DFT results

Formula  Symmetry  Theory  Real part of the dielectric function at 633 nm  Im(ε) at 633 nm
Sr₂Ag₃GaAl₄  P4̄m2  DFT-r2SCAN  -12  22